{"compound": "zinc-blende InAs", "space_group": "F-43m", "system": "Ga on In's site, neutral, 1e20 defects/cm³", "method": "r2SCAN + T-matrix and Boltzmann transport", "remark": "this method missed its lab check; the host's gap nearly or wholly closes in this functional", "average inverse phonon lifetime due to defects at 0.5 THz [ns⁻¹]": 0.023, "average inverse phonon lifetime due to defects at 1 THz [ns⁻¹]": 0.78, "average inverse phonon lifetime due to defects at 1.5 THz [ns⁻¹]": 12, "average inverse phonon lifetime due to defects at 2 THz [ns⁻¹]": 41}
{"compound": "beta-Si₃N₄", "space_group": "P6₃/m", "system": "N vacancy complexed with Si-site Al (V_N–Al_Si), charge +1, spin 1/2, on the N site with 3 Si at a mean 1.73 Å, about Cs symmetry, nucleus: Si with 4 N at 1.72 to 1.76 Å, 2.97 Å from the atom with the most spin, mean of 2 alike", "method": "PBEsol on HSE06 geometries", "remark": "this charge is never the stable one", "integrated spin magnetization in the atom's Voronoi volume [electrons]": 0.004}
{"compound": "cubic Rh", "space_group": "Fm3̄m", "system": "Br in an interstitial position (Brᵢ), under 1 bar of Br2, if no compound forms", "method": "PBEsol on rescaled r2SCAN geometries", "remark": "not checked against measurements; the small cell strains the interstitial, raising its energy", "log₁₀ solubility of Br (Br/host atomic ratio) at 100 °C": -102.2, "log₁₀ solubility of Br (Br/host atomic ratio) at 400 °C": -59.0, "log₁₀ solubility of Br (Br/host atomic ratio) at 800 °C": -38.9}
{"compound": "bromellite (BeO)", "system": "Be vacancy (V_Be), charge -2, atom: Be with 4 O at 1.55 to 1.69 Å, 2.6 Å from the defect", "method": "r2SCAN ΔSCF", "remark": "such values missed their lab check, which had only other elements", "Be 1s core-level shift relative to the perfect crystal [eV]": -1.59, "initial-state Be 1s binding-energy shift with respect to the pristine crystal [eV]": -1.59, "final-state term of the Be 1s CLS (referenced to the defect-free bulk) [eV]": 0.00}
{"compound": "melt-quenched amorphous InGaZnO₄ (quench rate 270 K/ps)", "system": "In atom (bonded to 5 O; 3.62 Å from the defect) at an O vacancy holding one H (charge -1; as H on metal; the missing O was bonded to 2 In, 1 Ga and 1 Zn; nearest metals In at 1.9 Å, Ga at 1.9 Å, Zn at 2.0 Å, In at 2.7 Å and Ga at 3.6 Å)", "method": "r²SCAN", "remark": "such values missed their lab check, which had only other elements; a learned potential made the glass; it may ionize in a larger cell; metals trap two of the electrons, and in HSE06 such forms are almost never as stable as charge +1; the sign means little, as η is near 1", "C_Q (e²qQ/h) of ¹¹⁵In [MHz]": 271, "quadrupolar asymmetry": 0.96}
{"compound": "chd adsorbed on Ru(0001) precovered with 1.9 (EtCp) per nm²", "system": "1.59 nm² cell, chd: 1,3-cyclohexadiene", "method": "optB88-vdW//rev-vdW-DF2", "remark": "the same calculation in rev-vdW-DF2 missed its lab check on clean surfaces", "adsorption energy, with more negative values meaning stronger binding [eV]": -2.06}
{"compound": "low quartz (SiO₂)", "system": "Cu in an interstitial position complexed with O-site N (Cuᵢ–N_O), in its lowest form at each charge", "method": "HSE", "remark": "the supercell may bias an open shell's anisotropy; not checked against measurements", "minimum principal component of the elastic dipole tensor, charge state +2, Fermi level at the valence band maximum (positive for expansion) [eV]": -2.4, "intermediate principal value of the elastic dipole tensor (positive = expansive) for charge state +2, Fermi level at the VBM [eV]": 2.0, "largest principal value of the elastic dipole tensor in charge state +2 with the Fermi level at the VBM (positive for lattice expansion) [eV]": 3.2}
{"compound": "gas-phase dissociative electron attachment e⁻ + ZnHMe → ZnMe⁻ + H", "method": "B2GP-PLYP-D3(BJ)//ωB97X-D3(BJ)", "remark": "not checked against measurements", "thermodynamic threshold energy at 0 K [eV]": 2.51}
{"compound": "gaseous Mo(NtBu)2(OH)⁺", "system": "singlet, cation of: bis(tert-butylimido)(hydroxo)molybdenum", "method": "ωB97X-D3(BJ)", "Hirshfeld atomic charge of Mo [e]": 1.03, "Hirshfeld charge on each tert-butylimido ligand [e]": 0.04, "charge on the hydroxy group from Hirshfeld population analysis [e]": -0.11}
{"compound": "1,3-butadiene adsorbed on hydroxylated α-Al2O3(0001), with 15.3 bridging OH per nm²", "system": "coverage 0.73 per nm², intact", "method": "r2SCAN+rVV10", "Q_Bader(adsorbate), net [e]": 0.02, "vacuum-level change caused by the adsorbate [eV]": -0.02}
{"compound": "the gas-phase dissociative electron attachment e⁻ + SbBr → Sb⁻ + Br", "method": "ωB97M-V//ωB97X-D3(BJ)", "remark": "not checked against measurements", "thermodynamic threshold energy at 0 K [eV]": 1.51}
{"compound": "In-Ga-Zn oxide (amorphous, 5:1:6 metal atomic ratio)", "system": "O atom (bonded to 2 In and 1 Ga at 1.85 to 2.25 Å), defect-free, quenched sample 1", "method": "LAK on r2SCAN geometries", "remark": "such values missed their lab check; a learned potential made the glass", "¹⁷O quadrupole coupling C_Q (eQV_zz/h) [MHz]": 4.32}